Simulation summary

With HISS, we obtain for CoPdAu$_2$Ni$_3$ in Imm2 (remark: doubtful: it includes the strain energy of another functional's geometry) an energy of mixing from CoPd3Ni3 and CoAu3Ni3 in the Imm2 structure of -6.303 meV/atom.